Formula & Symmetry & Functional & Density of states within about 0.4 eV of the Fermi energy [states/eV per atom] \\
\hline
monoclinic Hf4ZrTi2IrSi8 & #6 & optB88-vdW & 0.439 \\